formula & system & method & remark & In 1s binding energy shift in the initial-state approximation, relative to the In mean in the pristine film [eV] & change in the atom's initial-state In 1s binding energy on introducing the defect [eV] \\
\hline
InGaZnO$_{4}$ (amorphous, low density, 5.24 g/cm³) & In atom (bonded to 5 O; 3.70 Å from the defect) at interstitial H (charge +1; as a hydroxyl; nearest metals Zn at 2.6 Å, Zn at 2.6 Å, In at 2.8 Å, In at 2.9 Å and Ga at 3.2 Å) & r²SCAN & not checked against measurements; a learned potential made the glass; without the cell's charged background, about 0.2 eV higher per unit of positive charge; with the core hole its sign may differ & -0.12 & 0.08 \\